First-principles data

Crystal	Case	Functional	Remark	Core-level Sr 3d binding-energy shift (relative to the perfect crystal) [eV]
tetragonal SrTiO3	defect pair of substitutional La on the Sr site and the Ti vacancy, charge -3, atom: Sr with 12 O at 2.52 to 3.05 Å, 3.2 Å from the defect	PBEsol ΔSCF on r2SCAN geometries	such values missed their lab check, which had only other elements	0.09